crystal	case	functional	remark	result
gas-phase formation of Re(CH3)Cl4 and Al(CH3)2Cl from ReCl5 and Al(CH3)3 via ligand exchange	-	r2SCAN-D4//ωB97X-D3(BJ)	not checked against measurements; a far lower saddle may exist; strong spin-orbit coupling is left out	enthalpy of the activated complex at 298 K relative to the separated-reactant asymptote (triplet route, elementary step 2 of 2) -61.9 kJ/mol
HfO2:Ca (Pca2₁, 6.25% cation-site substitution, 3.12% of O sites vacant for charge balance)	uniform switching through the tetragonal structure, (001) film, ε_biax = -2%, one quasirandom Hf30Ca2O62 cell	LDA	the same calculation in r2SCAN+rVV10 missed its lab check; real films switch at far lower fields	intrinsic coercive field for forward switching, from the steepest slope of the energy path 10.2 MV/cm; homogeneous-switching coercive field from the path's steepest slope, backward 2.7 MV/cm
wet-chemical Si-H bond oxidation by aqueous PAA (peracetic acid) in a Si(SiH3)(OH)2-H cluster representing silicon	stepwise oxidative pathway, 1 M etchant, 3 added explicit waters	PBE0-D3(BJ)/SMD//B3LYP-D4	this method missed its lab check; the change with temperature is unreliable	log10 of the pseudo-first-order Eyring rate constant per bond in s⁻¹ at 80 °C and 1 mol/L etchant -0.5
interstitial O near the SiO2/4H-SiC interfaces on both polar faces	0.4 Å into the amorphous SiO2 from interface 2, the C face, (000-1), of 4H-SiC against SiO2, bonded to 1 C + 1 Si at charge +1, bonded to 3 Si at charge -2	r²SCAN	one site in one model; the same calculation in HSE06 missed its lab check	effective correlation energy U_eff at charge state 0 4.45 eV; effective correlation energy U_eff at charge state -1 -0.74 eV